formula  symmetry  case  theory  remark  result
CdSe4Zn3  P-4m2  -1.5% biaxial strain in the (110) plane  CHGNet 0.3.0 (machine-learned potential)  without LO-TO splitting  highest zone-center phonon frequency 180 cm-1
AsGa2In2Sb3  Pm  -  DFT (r2SCAN)  -  lattice constant a 7.254 Å; lattice constant b 4.377 Å; lattice constant c 7.629 Å; density 5.548 g/cm³; mean distance to the nearest neighbour 2.628 Å; β of the conventional cell 90.18 °
AgGe2NiY  I-4m2  -  DFT (r2SCAN)  -  volume 17.7 Å³/atom
F4Si  I-43m  -  DFT (LDA)  -  lowest optical phonon at the zone centre (negative if imaginary) 131.3 cm⁻¹